Calculated properties

Calculations on the band of the Si-O stretch of O bonded to Mo and Si (mixed with the Mo-O stretch of O bonded to Mo and Si; one mode per cell) at the reacting site after the step O-MoCl4* + H2S → O-MoCl3(SH)* + HCl (earlier: MoCl5 binds at O-H and loses Cl as HCl) on (101)-oriented alpha-cristobalite SiO2 with 4.9 Q3 Si-OH surface sites per nm² (computational cell 1.6 nm² in area) with rev-vdW-DF2 (remark: not checked against measurements; the product may have lower forms) yield an infrared intensity (per cell, field normal to the surface) of 440 km/mol.